DFT results

[DFT-HSE06] ZnSnO3 [R32]: calculated largest spacing between adjacent energy levels near the Fermi level = 3.041 eV, calculated E_LUMO − E_HOMO = 3.041 eV; vs measured: ZnSnO3 (phase not stated): band gap 3.5 eV (1e+20 carriers per cm³)